{"formula": "Al7TiTa16O48", "sg": "Fmmm", "xc": "r2SCAN meta-GGA", "remark": "the magnetic order is undecided", "largest atomic moment [μB]": 0.46, "magnetisation [T]": 0.01, "size of the spin polarisation at Fermi level [%]": 19, "lead of parallel spins over the best other order [meV per magnetic atom]": -1}
{"formula": "anti-Ruddlesden-Popper Sr4P2O", "sg": "I4/mmm", "case": "(001) surface", "xc": "r2SCAN meta-GGA", "ionization potential [eV]": 3.10}
{"formula": "trigonal Hf5BN3", "sg": "P3m1, #156", "xc": "r2SCAN meta-GGA", "energy of formation [eV per atom]": -1.47}
{"formula": "tetragonal Fe4Ga", "sg": "I4/m, #87", "xc": "r2SCAN meta-GGA", "energy of formation [eV per atom]": -0.03}
{"formula": "Sc5Te4Se4", "sg": "P1", "case": "(101) surface", "xc": "r2SCAN+rVV10", "surface energy [J/m²]": 0.60}
{"formula": "triclinic Li3NbMo2Se4", "sg": "P-1, #2", "xc": "r2SCANh", "net moment [μB per atom]": 0.00}
{"formula": "tetragonal Cs2K5SbTe2", "sg": "I4/mmm, #139", "xc": "G0W0 with the Bethe-Salpeter equation (from r2SCAN)", "calculated optical gap by G0W0 and the Bethe-Salpeter equation [eV]": 2.11, "energy of the lowest direct exciton by G0W0 and the Bethe-Salpeter equation [eV]": 2.11, "calculated binding energy of the exciton that the optical gap counts [eV]": 0.19}
{"formula": "Hg2(S2)(SO4)", "sg": "C2", "xc": "r2SCAN+rVV10", "net moment [μB per atom]": 0.00}
{"formula": "tetragonal V3O", "sg": "P4/nmm, #129", "xc": "r2SCAN meta-GGA", "volume [Å³ per atom]": 11.5}
{"formula": "cubic Ba2HfSnO6", "sg": "Fm-3m, #225", "xc": "r2SCAN meta-GGA", "energy of formation [eV per atom]": -3.09}
{"formula": "orthorhombic Hg2Ta2O7", "sg": "Imma, #74", "xc": "HSE06 hybrid DFT", "calculated band gap [eV]": 2.01, "observed": "Hg2Ta2O7 (Fd-3m): band gap 1.8 eV (n-type electrode)"}
{"formula": "monoclinic LuY2AlO6", "sg": "P2_1/c, #14", "xc": "r2SCAN meta-GGA", "density [g/cm³]": 6.70, "energy above competing phases [meV/atom]": 77, "cohesive energy [eV/atom]": 7.00}